DFT results

Q: What does r2SCAN+D4 give for the (001) surface of ZnHPTeO6 [P21]?
A: The surface energy per unit area is 0.38 J m⁻².